Sn2PtS3Se3 (Cm, No. 8), at 2 GPa by LDA -> computed direct gap E_g,dir 1.141 eV
InAlO3 (R-3), on the lattice of GaAlO3 by HSE -> computed direct gap E_g,dir 5.688 eV
scandium indium nitride (Sc2InN3) (Pmmm, No. 47) by SCAN0 -> computed direct gap E_g,dir 2.851 eV
lithium magnesium hydride (LiMgH3) (R3c, No. 161), +0.75% shear strain between [11-20] and [1-100] by HSE -> computed direct gap E_g,dir 5.446 eV
rhombohedral Al4C3 (R-3m), +2% uniaxial strain along [11-20] by r²SCAN+D4 -> computed direct gap E_g,dir 2.339 eV
LuInSi2O7 (C2) by sX-LDA -> computed direct gap E_g,dir 5.176 eV
SnSi4 (I-4m2) by LDA (remark: doubtful: the gap is so narrow that the bands may be crossed or inverted) -> computed direct gap E_g,dir 0.082 eV
HgZn3S2Te2 (P3m1, No. 156) by HSEsol -> computed direct gap E_g,dir 0.185 eV